With GGA-PBEsol, we obtain for Cd3In2GaP3Se3 (Cm) (+1.6% biaxial strain in the (010) plane) a lowest ω_opt(Γ) (< 0 if imaginary) of 45.51 1/cm.

Calculations on K2MnI5Br (I4mm) with GGA-PBEsol yield a lowest ω_opt(Γ) (< 0 if imaginary) of -28.91 1/cm.

With HSE06, we obtain for GaSbNAs (Pmn21) a lowest ω_opt(Γ) (< 0 if imaginary) of -256.5 1/cm.

With HSE06, we obtain for BaLiIn3 (I-4m2) a lowest ω_opt(Γ) (< 0 if imaginary) of 51.96 1/cm.

With GGA-PBEsol, we obtain for MgZrTiO5 (Cmc21) (at 2 GPa) a lowest ω_opt(Γ) (< 0 if imaginary) of 95.67 1/cm, a direction-averaged optical dielectric constant of 4.505 and a static refractive index n(0) averaged over directions of 2.123.

Calculations on intermetallic CaZnGa2Al (I-4m2) (-1.5% biaxial strain in the (001) plane) with PET-OMAD-S (machine-learned potential) yield a lowest ω_opt(Γ) (< 0 if imaginary) of 87.60 1/cm.

With rVV10, we obtain for V2ZrS5Te (P3m1) a lowest ω_opt(Γ) (< 0 if imaginary) of 17.49 1/cm.

Calculations on radium gold fluoride (RaAu2F6) (Immm) with PET-MAD-S 1.6 (machine-learned potential) yield a lowest ω_opt(Γ) (< 0 if imaginary) of -57.37 1/cm.